Crystal; Space group; Case; Theory; Remark; Energy of substitution [eV]
Y₈SiAs₄S₃; R3̄m; point defect Bi(As) (site 1 of 2), 1 out of 8; PET-MAD-S 1.6 (machine-learned potential); -; 1.75
chalcopyrite CuBS₂; -; point defect Bi(Cu), 1 out of 8; r2SCAN meta-GGA; -; 6.07
Cd₂HgSe₂Te; Cm; point defect P(Se) (site 3 of 4), 1 out of 12; r2SCAN+D3(BJ)+SOC; doubtful: it includes the strain energy of another functional's geometry; 1.77
MgLa₃In₁₂; P4/mmm; point defect Sr(La) (site 1 of 2), 1 out of 6; SG4; doubtful: it includes the strain energy of another functional's geometry; 0.91
VMoMnFeAl; R3m; point defect Ga(Al), 1 out of 7; MACE-MPA-0 (machine-learned potential); -; 0.31
SnSiGe₂; P4̄m2; point defect B(Si) (site 2 of 2), 1 out of 6; GAM; doubtful: it includes the strain energy of another functional's geometry; 1.53
beta-Ti₃Au; Pm3̄n; point defect Mn(Ti), 1 out of 24; SevenNet-l3i5 (machine-learned potential); -; 0.60
L12 VRh₃; -; point defect Cu(V), 1 out of 8; DFT (PBEsol); -; 1.78
hexagonal GeSb4Te7; P-3m1; W substituting for Sb (site 2 of 2), 1 in 16; MS-B86bl; doubtful: it includes the strain energy of another functional's geometry; 1.84
barium yttrium oxide; Cmcm; point defect Sc(Ba), 1 out of 4; r2SCAN meta-GGA; -; 1.14
Ni₅Al₂Ge; C2/m; point defect Si(Al), 1 out of 8; DFT-LDA; doubtful: it includes the strain energy of another functional's geometry; 0.10
Sc₆P₃As₂Sb; P1̄; point defect Mg(Sc) (next to 2 As, 3 P and 1 Sb), 1 out of 18; DFT (PBEsol); -; 2.43
Sc3InAl2N6; Pmmm; Si substituting for Al, 1 in 8; r2SCAN meta-GGA; -; 2.27
SrNiCuZn; R3m; point defect Mn(Ni), 1 out of 8; r2SCAN meta-GGA; -; 0.61
ScHCl; R-3m; Bi substituting for Sc, 1 in 8; rVV10; -; 4.20
In5AlNP5; P1; O substituting for N, 1 in 4; N12; doubtful: it includes the strain energy of another functional's geometry; -2.74
lead zirconate; Imma; point defect Cu(Pb), 1 out of 8; SevenNet-0 (machine-learned potential); -; 2.44
Ba2ZrSnO6; Fm-3m; Bi substituting for Sn, 1 in 4; r2SCAN meta-GGA; -; 3.58
MoCrC₂; P3̄m1; point defect Mn(Cr) (site 1 of 2), 1 out of 8; r2SCAN+rVV10; -; 0.21
orthorhombic ZnGeN2; Pna21; Be substituting for Zn, 1 in 8; r2SCAN meta-GGA; doubtful: it includes the strain energy of another functional's geometry; -1.25
HfMnIr2Co2Al2; P-4m2; Hg substituting for Al (8-fold site), 1 in 8; AM05; doubtful: it includes the strain energy of another functional's geometry; 3.04
cooperite (platinum(II) sulfide); -; point defect Bi(Pt), 1 out of 16; DFT (PBEsol); -; 1.21
Hf3Zr2Ge3; P63/mcm; Ta substituting for Zr, 1 in 8; HSE06 hybrid DFT; -; 0.48
La2Zr2GeO9; C2/m; P substituting for O (site 3 of 7), 1 in 18; r2SCAN+D3(BJ)-ATM; -; 5.76
Nb3Cu2; I4/mmm; W substituting for Nb (next to 2 Cu and 12 Nb), 1 in 15; HSE06 hybrid DFT; doubtful: it includes the strain energy of another functional's geometry; -0.03
GaAl₃N₂P₂; P3m1; point defect In(Ga), 1 out of 4; DFT (PBEsol); -; 0.56
TiTaPtAl3; Amm2; Au substituting for Pt, 1 in 6; BEEF-vdW; doubtful: it includes the strain energy of another functional's geometry; 1.04
Bi4Sb2Se4Te5; P1; Pb substituting for Sb (next to 4 Se and 2 Te), 1 in 4; MACE-MPA-0+D3(BJ) (machine-learned potential); -; -0.49
In₂GaAs₃; Pm; point defect C(As) (site 3 of 6), 1 out of 12; OFR2; doubtful: it includes the strain energy of another functional's geometry; 2.88
CrB-type niobium monoboride; Cmcm; point defect Ga(B), 1 out of 14; SOGGA11; doubtful: it includes the strain energy of another functional's geometry; 2.46
strontium thioaluminate; Cccm; point defect Ge(Al), 1 out of 12; r2SCAN meta-GGA; -; 3.44
Ni₅Si₂; P2/m; point defect Au(Ni) (11-fold site), 1 out of 20; HSE06 hybrid DFT; -; 1.03